Q: What does r2SCAN give for La$_2$ScAu$_3$Ge$_4$ (space group P$\bar{4}$m2)?
A: The orbital-resolved DOS at E$_F$ for La 5d (eV⁻¹ per La atom) is 0.40, the orbital-resolved DOS at E$_F$ for La 4f (eV⁻¹ per La atom) is 0.042, the orbital-resolved DOS at E$_F$ for Sc 3d (eV⁻¹ per Sc atom) is 0.28, the orbital-resolved DOS at E$_F$ for Au 5d (eV⁻¹ per Au atom) is 0.078, the orbital-resolved DOS at E$_F$ for Ge 4s (eV⁻¹ per Ge atom) is 0.027 and the orbital-resolved DOS at E$_F$ for Ge 4p (eV⁻¹ per Ge atom) is 0.16.

Task: estimate the r2SCAN result for Ti$_5$Fe$_4$Pt (space group P4/mmm).
Answer: orbital-resolved DOS at E$_F$ for Ti 3d (eV⁻¹ per Ti atom) 0.48, orbital-resolved DOS at E$_F$ for Fe 3d (eV⁻¹ per Fe atom) 0.61 and orbital-resolved DOS at E$_F$ for Pt 5d (eV⁻¹ per Pt atom) 0.30

Q: What does r2SCAN give for HfFe$_2$P$_2$ (space group P$\bar{3}$m1)?
A: The orbital-resolved DOS at E$_F$ for Hf 5d (eV⁻¹ per Hf atom) is 0.38, the orbital-resolved DOS at E$_F$ for Fe 3d (eV⁻¹ per Fe atom) is 0.97 and the orbital-resolved DOS at E$_F$ for P 3p (eV⁻¹ per P atom) is 0.12.

Task: estimate the r2SCAN result for CoPdIn$_2$ (space group P4/mmm).
Answer: orbital-resolved DOS at E$_F$ for Co 3d (eV⁻¹ per Co atom) 0.72, orbital-resolved DOS at E$_F$ for Pd 4d (eV⁻¹ per Pd atom) 0.16, orbital-resolved DOS at E$_F$ for In 5s (eV⁻¹ per In atom) 0.039 and orbital-resolved DOS at E$_F$ for In 5p (eV⁻¹ per In atom) 0.19

Q: What does r2SCAN give for NiCoY₂C (space group P4/mmm, no. 123)?
A: The orbital-resolved DOS at E$_F$ for Y 4d (eV⁻¹ per Y atom) is 0.31, the orbital-resolved DOS at E$_F$ for Co 3d (eV⁻¹ per Co atom) is 0.41, the orbital-resolved DOS at E$_F$ for Ni 3d (eV⁻¹ per Ni atom) is 0.53 and the orbital-resolved DOS at E$_F$ for C 2p (eV⁻¹ per C atom) is 0.069.

Q: What does r2SCAN give for Y$_2$IrAu (space group Fm$\bar{3}$m)?
A: The orbital-resolved DOS at E$_F$ for Y 4d (eV⁻¹ per Y atom) is 0.52, the orbital-resolved DOS at E$_F$ for Ir 5d (eV⁻¹ per Ir atom) is 0.34 and the orbital-resolved DOS at E$_F$ for Au 5d (eV⁻¹ per Au atom) is 0.10.

Task: estimate the r2SCAN result for CoZn$_3$ (space group I4/mmm).
Answer: orbital-resolved DOS at E$_F$ for Co 3d (eV⁻¹ per Co atom) 0.32 and orbital-resolved DOS at E$_F$ for Zn 3d (eV⁻¹ per Zn atom) 0.003

Q: What does r2SCAN give for MgRh$_2$Zn$_2$ (space group P4/mbm)?
A: The orbital-resolved DOS at E$_F$ for Rh 4d (eV⁻¹ per Rh atom) is 0.37 and the orbital-resolved DOS at E$_F$ for Zn 3d (eV⁻¹ per Zn atom) is 0.007.

Q: What does r2SCAN give for ZnIn$_4$Ga (space group I422)?
A: The orbital-resolved DOS at E$_F$ for Zn 3d (eV⁻¹ per Zn atom) is 0.011, the orbital-resolved DOS at E$_F$ for In 5s (eV⁻¹ per In atom) is 0.13, the orbital-resolved DOS at E$_F$ for In 5p (eV⁻¹ per In atom) is 0.32, the orbital-resolved DOS at E$_F$ for Ga 4s (eV⁻¹ per Ga atom) is 0.11 and the orbital-resolved DOS at E$_F$ for Ga 4p (eV⁻¹ per Ga atom) is 0.30.

Task: estimate the r2SCAN result for LaIrGe2 (space group Immm).
Answer: orbital-resolved DOS at E$_F$ for La 5d (eV⁻¹ per La atom) 0.47, orbital-resolved DOS at E$_F$ for La 4f (eV⁻¹ per La atom) 0.073, orbital-resolved DOS at E$_F$ for Ir 5d (eV⁻¹ per Ir atom) 0.43, orbital-resolved DOS at E$_F$ for Ge 4s (eV⁻¹ per Ge atom) 0.022 and orbital-resolved DOS at E$_F$ for Ge 4p (eV⁻¹ per Ge atom) 0.28

Q: What does r2SCAN give for Bi$_2$Ta$_3$S$_6$ (space group P6$_3$/mcm)?
A: The orbital-resolved DOS at E$_F$ for Bi 6s (eV⁻¹ per Bi atom) is 0.007, the orbital-resolved DOS at E$_F$ for Bi 6p (eV⁻¹ per Bi atom) is 0.11, the orbital-resolved DOS at E$_F$ for Ta 5d (eV⁻¹ per Ta atom) is 0.78 and the orbital-resolved DOS at E$_F$ for S 3p (eV⁻¹ per S atom) is 0.096.

Task: estimate the r2SCAN+rVV10 result for CoTa$_2$S$_5$ (space group Cmcm).
Answer: orbital-resolved DOS at E$_F$ for Co 3d (eV⁻¹ per Co atom) 0.60, orbital-resolved DOS at E$_F$ for Ta 5d (eV⁻¹ per Ta atom) 0.078 and orbital-resolved DOS at E$_F$ for S 3p (eV⁻¹ per S atom) 0.052

Task: estimate the r2SCAN result for LaRh3Ge2 (space group P6/mmm).
Answer: orbital-resolved DOS at E$_F$ for La 5d (eV⁻¹ per La atom) 0.30, orbital-resolved DOS at E$_F$ for La 4f (eV⁻¹ per La atom) 0.030, orbital-resolved DOS at E$_F$ for Rh 4d (eV⁻¹ per Rh atom) 0.20, orbital-resolved DOS at E$_F$ for Ge 4s (eV⁻¹ per Ge atom) 0.033 and orbital-resolved DOS at E$_F$ for Ge 4p (eV⁻¹ per Ge atom) 0.18

Q: What does r2SCAN give for Sr$_2$PdO$_4$ (space group I4/mmm)?
A: The orbital-resolved DOS at E$_F$ for Sr 4d (eV⁻¹ per Sr atom) is 0.036, the orbital-resolved DOS at E$_F$ for Pd 4d (eV⁻¹ per Pd atom) is 0.98 and the orbital-resolved DOS at E$_F$ for O 2p (eV⁻¹ per O atom) is 0.37.

Task: estimate the r2SCAN result for CaPtSn4 (space group P21/m).
Answer: orbital-resolved DOS at E$_F$ for Ca 3d (eV⁻¹ per Ca atom) 0.20, orbital-resolved DOS at E$_F$ for Pt 5d (eV⁻¹ per Pt atom) 0.22, orbital-resolved DOS at E$_F$ for Sn 5s (eV⁻¹ per Sn atom) 0.085 and orbital-resolved DOS at E$_F$ for Sn 5p (eV⁻¹ per Sn atom) 0.33

Task: estimate the r2SCAN result for CaLa2Pd3 (space group P4/mmm).
Answer: orbital-resolved DOS at E$_F$ for Ca 3d (eV⁻¹ per Ca atom) 0.35, orbital-resolved DOS at E$_F$ for La 5d (eV⁻¹ per La atom) 0.75, orbital-resolved DOS at E$_F$ for La 4f (eV⁻¹ per La atom) 0.089 and orbital-resolved DOS at E$_F$ for Pd 4d (eV⁻¹ per Pd atom) 0.13

Q: What does r2SCAN give for Hf$_2$ZrTaN$_4$ (space group P2/m)?
A: The orbital-resolved DOS at E$_F$ for Hf 5d (eV⁻¹ per Hf atom) is 0.36, the orbital-resolved DOS at E$_F$ for Zr 4d (eV⁻¹ per Zr atom) is 0.54, the orbital-resolved DOS at E$_F$ for Ta 5d (eV⁻¹ per Ta atom) is 0.88 and the orbital-resolved DOS at E$_F$ for N 2p (eV⁻¹ per N atom) is 0.12.

Q: What does r2SCAN give for CoRu$_7$ (space group P$\bar{6}$m2)?
A: The orbital-resolved DOS at E$_F$ for Co 3d (eV⁻¹ per Co atom) is 1.04 and the orbital-resolved DOS at E$_F$ for Ru 4d (eV⁻¹ per Ru atom) is 0.91.

Q: What does r2SCAN give for La$_3$Pt$_2$Zn$_2$Si$_4$ (space group Immm)?
A: The orbital-resolved DOS at E$_F$ for La 5d (eV⁻¹ per La atom) is 0.59, the orbital-resolved DOS at E$_F$ for La 4f (eV⁻¹ per La atom) is 0.071, the orbital-resolved DOS at E$_F$ for Pt 5d (eV⁻¹ per Pt atom) is 0.21, the orbital-resolved DOS at E$_F$ for Zn 3d (eV⁻¹ per Zn atom) is 0.007 and the orbital-resolved DOS at E$_F$ for Si 3p (eV⁻¹ per Si atom) is 0.30.

Q: What does r2SCAN give for CaCu$_3$Se$_3$ (space group R$\bar{3}$)?
A: The orbital-resolved DOS at E$_F$ for Ca 3d (eV⁻¹ per Ca atom) is 0.14, the orbital-resolved DOS at E$_F$ for Cu 3d (eV⁻¹ per Cu atom) is 0.57 and the orbital-resolved DOS at E$_F$ for Se 4p (eV⁻¹ per Se atom) is 0.68.

Q: What does r2SCAN give for Cu4In (space group I4/m)?
A: The orbital-resolved DOS at E$_F$ for Cu 3d (eV⁻¹ per Cu atom) is 0.092, the orbital-resolved DOS at E$_F$ for In 5s (eV⁻¹ per In atom) is 0.11 and the orbital-resolved DOS at E$_F$ for In 5p (eV⁻¹ per In atom) is 0.46.

Task: estimate the r2SCAN result for AcSnH (space group Cmcm).
Answer: orbital-resolved DOS at E$_F$ for Ac 6d (eV⁻¹ per Ac atom) 0.37, orbital-resolved DOS at E$_F$ for Ac 5f (eV⁻¹ per Ac atom) 0.056, orbital-resolved DOS at E$_F$ for Sn 5s (eV⁻¹ per Sn atom) 0.019, orbital-resolved DOS at E$_F$ for Sn 5p (eV⁻¹ per Sn atom) 0.15 and orbital-resolved DOS at E$_F$ for H 1s (eV⁻¹ per H atom) 0.009

Task: estimate the r2SCAN result for SrSc$_2$Pt$_2$ (space group I4/mmm).
Answer: orbital-resolved DOS at E$_F$ for Sr 4d (eV⁻¹ per Sr atom) 0.37, orbital-resolved DOS at E$_F$ for Sc 3d (eV⁻¹ per Sc atom) 0.72 and orbital-resolved DOS at E$_F$ for Pt 5d (eV⁻¹ per Pt atom) 0.087

Task: estimate the r2SCAN result for Ti$_2$Ge (space group Pnma).
Answer: orbital-resolved DOS at E$_F$ for Ti 3d (eV⁻¹ per Ti atom) 0.83, orbital-resolved DOS at E$_F$ for Ge 4s (eV⁻¹ per Ge atom) 0.008 and orbital-resolved DOS at E$_F$ for Ge 4p (eV⁻¹ per Ge atom) 0.11

Task: estimate the r2SCAN result for Sc$_2$CrMn$_3$ (space group C2).
Answer: orbital-resolved DOS at E$_F$ for Sc 3d (eV⁻¹ per Sc atom) 0.93, orbital-resolved DOS at E$_F$ for Cr 3d (eV⁻¹ per Cr atom) 0.42 and orbital-resolved DOS at E$_F$ for Mn 3d (eV⁻¹ per Mn atom) 0.50

Task: estimate the r2SCAN result for BiMgO$_3$ (space group Pnma).
Answer: orbital-resolved DOS at E$_F$ for Bi 6s (eV⁻¹ per Bi atom) 0.29, orbital-resolved DOS at E$_F$ for Bi 6p (eV⁻¹ per Bi atom) 0.032 and orbital-resolved DOS at E$_F$ for O 2p (eV⁻¹ per O atom) 0.29

Task: estimate the r2SCAN+rVV10 result for Ba3TaAs4 (space group Pnma).
Answer: orbital-resolved DOS at E$_F$ for Ba 5d (eV⁻¹ per Ba atom) 0.056, orbital-resolved DOS at E$_F$ for Ta 5d (eV⁻¹ per Ta atom) 0.24, orbital-resolved DOS at E$_F$ for As 4s (eV⁻¹ per As atom) 0.012 and orbital-resolved DOS at E$_F$ for As 4p (eV⁻¹ per As atom) 0.14

Q: What does r2SCAN+rVV10 give for Ca2BiSb2 (space group P4/mbm)?
A: The orbital-resolved DOS at E$_F$ for Ca 3d (eV⁻¹ per Ca atom) is 0.25, the orbital-resolved DOS at E$_F$ for Bi 6s (eV⁻¹ per Bi atom) is 0.076, the orbital-resolved DOS at E$_F$ for Bi 6p (eV⁻¹ per Bi atom) is 0.23, the orbital-resolved DOS at E$_F$ for Sb 5s (eV⁻¹ per Sb atom) is 0.015 and the orbital-resolved DOS at E$_F$ for Sb 5p (eV⁻¹ per Sb atom) is 0.86.

Task: estimate the r2SCAN result for LaCeNi$_2$Ge$_4$ (space group Amm2).
Answer: orbital-resolved DOS at E$_F$ for Ge 4p (eV⁻¹ per Ge atom) 0.23

Task: estimate the r2SCAN result for Mg$_3$In$_2$Sn$_4$ (space group C2/m).
Answer: orbital-resolved DOS at E$_F$ for In 5s (eV⁻¹ per In atom) 0.15, orbital-resolved DOS at E$_F$ for In 5p (eV⁻¹ per In atom) 0.35, orbital-resolved DOS at E$_F$ for Sn 5s (eV⁻¹ per Sn atom) 0.084 and orbital-resolved DOS at E$_F$ for Sn 5p (eV⁻¹ per Sn atom) 0.44

Q: What does r2SCAN give for Y3Cu4Al2 (space group C2/m)?
A: The orbital-resolved DOS at E$_F$ for Y 4d (eV⁻¹ per Y atom) is 0.92, the orbital-resolved DOS at E$_F$ for Cu 3d (eV⁻¹ per Cu atom) is 0.11 and the orbital-resolved DOS at E$_F$ for Al 3p (eV⁻¹ per Al atom) is 0.72.

Q: What does r2SCAN give for Ca$_5$(PO$_4$)$_3$ (space group P6$_3$/m)?
A: The orbital-resolved DOS at E$_F$ for Ca 3d (eV⁻¹ per Ca atom) is 0.083, the orbital-resolved DOS at E$_F$ for P 3p (eV⁻¹ per P atom) is 0.001 and the orbital-resolved DOS at E$_F$ for O 2p (eV⁻¹ per O atom) is 0.005.